DFT results

At the r2SCAN+rVV10 with HSE06 band edges level, Va(Al) in orthorhombic Ca₅Al₂Sb₆ [Pbam, No. 55] shows an unpaired electron number in the q = +1 state of 0.00, an unpaired electron number in the q = 0 state of 1 and an unpaired electron number in the q = -1 state of 0.00. According to HSE, the (121) surface of SrAu2O4 [I41/a] (ending in half a plane of Au over O, from the bulk band edges) has an IP of 6.85 eV. At the HSE level, P on Si's site next to a vacancy of C in 4H-SiC [P63mc] shows a total magnetization for charge state q = +3 of 0 Bohr magnetons, a total magnetization for charge state q = +2 of 1 Bohr magnetons, a total magnetization for charge state q = +1 of 0 Bohr magnetons, a total magnetization for charge state q = 0 of 1 Bohr magnetons and a total magnetization for charge state q = -1 of 0 Bohr magnetons. According to r2SCAN with HSE06 band edges, Al on Sn's site in Mg2SnSiP4 [I-4] (in the growth that favours it most) (remark: further charges may be stable) has an E_form (E_F at midgap) of 0.53 eV. According to r2SCAN with HSE06 band edges, Mg(Al) in CuAu-ordered CuAlS₂ (remark: further charges may be stable) has an unpaired electron number in the q = 0 state of 1 and an unpaired electron number in the q = -1 state of 0.00. According to r²SCAN, a self-trapped electron in Sc3InS6 [R3] (remark: no self-trapped carrier was found) has an E_ST of 0.00 eV. At the r2SCAN+rVV10 level, the (010) monoclinic Ba₂SrSb₂ surface [P2₁/c, No. 14] (Ba-terminated, with Ba and Sr beneath, from the bulk band edges) shows an EA of 1.31 eV. According to r2SCAN with HSE06 band edges, Ag(Sn) in orthorhombic Ag₂SnGeS₄ [Pmn2₁, No. 31] has an emission FWHM at room temperature for hole capture in charge state -3 of 0.35 eV. According to HSE, Va(N) in sinoite (Si₂ON₂) (remark: further charges may be stable) has a 0–0 transition energy for hole capture starting from charge state -1 of 3.60 eV, a relaxation energy for hole capture in charge state -1 of 1.29 eV, an average phonon energy for hole capture in charge state -1 of 84 meV, a lower bound on the HR factor for hole capture at charge -1 of 15.3, a classical hole capture barrier (q = -1) of 1.04 eV and a peak emission energy E_em for hole capture at charge -1 (if radiative) of 2.32 eV. At the r2SCAN with HSE06 band edges level, Al(C) in orthorhombic MgB₂C₂ [Cmce, No. 64] (16g (0.12, 0.17, 0.22)) (remark: further charges may be stable) shows a (2+/3+) defect level above the top of the valence band of 0.81 eV, a (2+/3+) defect level below the bottom of the conduction band of 1.08 eV, a (1+/2+) defect level above the top of the valence band of 1.09 eV, a (1+/2+) defect level below the bottom of the conduction band of 0.80 eV, a (0/1+) defect level above the top of the valence band of 1.84 eV and a (0/1+) defect level below the bottom of the conduction band of 0.05 eV. At the r²SCAN level, the (100) orthorhombic SrCoGa₄ surface [Pmma, No. 51] (terminated by half a plane of Ga, with Ga and SrCoGa beneath) shows an E_vac − E_F of 4.08 eV. According to r2SCAN with HSE06 band edges, Ba vacancy in Ba2Sc2(B2O5)(BO3)2 [C2/c] (in the growth that favours it most) (remark: further charges may be stable) has an E_form (E_F at midgap) of 1.06 eV. At the r2SCAN+U level, the (101̄) double perovskite Ca₂FeOsO₆ surface (terminated by half a plane of O, with half a plane of O, O, Ca₂FeOs, O, 2 O, 2 O and O beneath) shows a vertical relaxation of surface oxygen (negative towards the centre of the slab) of -0.17 Å. At the HSE level, the Va(In)–Sn(In) center in monoclinic InGaZnO₄ [P2/m, No. 10] (alloy in an ordered configuration) shows a (2-/1-) defect level above the top of the valence band of 1.22 eV and a (2-/1-) defect level below the bottom of the conduction band of 1.76 eV. At the r²SCAN level, the (110) surface of CsN3O4 [Pca21] (ending in NO over O, half a plane of N4O2 and Cs, from the bulk band edges) shows an IP of 7.51 eV. At the HSE level, the (110) tetragonal CdAs₂ surface [I4₁22, No. 98] (terminated by half a plane of Cd, with 2 As beneath, from the bulk band edges) shows an IP of 4.41 eV. At the r²SCAN level, the (112) tetragonal Ba₂Nd₂Cu₂Ti₂O₁₁ surface [P4/mmm, No. 123] (Cu-terminated, with O (out of TiO₂), half a plane of Ba₂O₂, 2 O, TiO (out of TiO₂) and Nd₂O beneath) (remark: 4f moments left out) shows an on-site magnetic moment μ of the outermost Cu atoms of 0.20 Bohr magnetons. According to r2SCAN with HSE06 band edges, Si(Ga) in monoclinic AuGaS₂ [Cc, No. 9] has an unpaired electron number in the q = +1 state of 0.00, an unpaired electron number in the q = 0 state of 1, an unpaired electron number in the q = -1 state of 0.00 and an unpaired electron number in the q = -2 state of 1. According to r²SCAN, an excess electron self-trapped as a small polaron in tetragonal MnAlSi [I4mm, No. 107] (remark: no self-trapped carrier was found) has an E_ST of 0.00 eV. At the HSE level, the (112̄0) rhombohedral ZnAl₁₀O₁₆ surface [R3m, No. 160] (terminated by half a plane of Al₄O₈, with ZnAl₆O₈ beneath, from the bulk band edges) shows an EA of 1.78 eV. At the r2SCAN+rVV10 with HSE06 band edges level, S vacancy in YGaS3 [Ama2] (site 4b at 0.25 0.07 0.71, in the growth that favours it most) shows an E_f(q = +2, E_F = E_VBM) of -1.15 eV, an E_f(q = +1, E_F = E_VBM) of 0.72 eV, an E_f(q = 0, E_F = E_VBM) of 2.34 eV, an E_f(q = -1, E_F = E_VBM) of 4.55 eV and an E_f(q = -2, E_F = E_VBM) of 6.91 eV. At the r2SCAN+rVV10 level, BaPdAl [P4/nmm] shows a d_NN(Pd–Al) of 2.54 Å and a d_NN(Ba–Pd) of 3.37 Å. At the r2SCAN with HSE06 band edges level, Liᵢ in cubic diamond (C) (remark: further charges may be stable) shows a (0/1+) defect level above the top of the valence band of 4.59 eV and a (0/1+) defect level below the bottom of the conduction band of 0.71 eV. At the HSE level, Va(Si) in β-Y₂Si₂O₇ shows a (1+/2+) defect level above the top of the valence band of 1.61 eV, a (1+/2+) defect level below the bottom of the conduction band of 4.99 eV, a (0/1+) defect level above the top of the valence band of 2.40 eV, a (0/1+) defect level below the bottom of the conduction band of 4.20 eV, a (2-/0) defect level above the top of the valence band of 2.94 eV and a (2-/0) defect level below the bottom of the conduction band of 3.65 eV.